Simulation summary

When the (0001) twin boundary in WC-type TaN (pulled along its normal at 0 K with the lateral lattice held, 16-site bicrystal 2.9 Å across at its narrowest with boundaries 11 Å apart) is calculated with r2SCAN (remark: not checked against measurements), the change in the ideal tensile strength from the perfect crystal's (that being pulled the same way in its smallest cell) is -27.5 %.